DFT results

V_O–S complex near the a-Al₂O₃/a-InGa₃Zn₂O₈ interface, at a depth of 0.7 Å in amorphous Al₂O₃ from interface 1 / HISS (remark: one site in one model; a lower state of another sort isn't counted; a lower structure may be missing; the passivant doesn't stay bonded at the defect; includes a wider rearrangement of the stack; an unsure charge correction; not checked against measurements) / energy gain on capture of a free S atom (positive if bound), Fermi level at the a-InGa₃Zn₂O₈ valence band maximum 11.88 eV / E_bind of S (isolated-atom reference, positive = stable against loss of the atom), EF at mid-gap of amorphous InGa₃Zn₂O₈ 4.26 eV
an O vacancy with added S near the interface of amorphous SiO2 on amorphous InGaZnO4, 1.6 Å into the amorphous SiO2 from interface 1 / DFT-HSE06 (remark: one site in one model; a nearby site is lower; a lower state of another sort isn't counted; not checked against measurements) / binding energy with respect to atomic S (positive = exothermic binding), q = +1 → +1 4.24 eV